Calculated properties

Crystal  Symmetry  Case  Theory  Remark  Result
Zr₃Ni₄Si₂  P31m  neutral missing Ni atom (12-fold site), vs. pure elements, 27 atoms/cell  BEEF-vdW  doubtful: it includes the strain energy of another functional's geometry  E_f 2.38 eV
HfTi₃CN₂  P1  -  HISS  -  calculated bandgap 0.00 eV
silicon dioxide  Cmc2₁  F substitutional on O (site 2 of 5), 1 out of 16  DFT-LDA  -  total spin moment per cell 0.925 μB; maximum atom-resolved spin moment 0.130 μB
Sr₂RhAuN  P4/mmm  As substitutional on N, 1 out of 6  v2-sregTM  -  N(E) within ~0.4 eV of E_F 0.401 states/eV per atom
Hf3SSe2Te3  R3  sheet, 2 layers  rev-vdW-DF2  -  calculated bandgap 0.00 eV
Mg₂RuIn  P6₃/mmc  -  rev-vdW-DF2  doubtful: it includes the strain energy of another functional's geometry  E_form -0.04 eV atom⁻¹
Ti₃Ta  Imm2  (100)-oriented surface, 5.6 Å thin film  SOGGA  -  workfunction 3.40 eV
Hf₂PtS₄Se₂  P3m1  neutral missing S atom (site 4 of 4), vs. pure elements, 36 atoms/cell  LAK  doubtful: it includes the strain energy of another functional's geometry  E_f 4.45 eV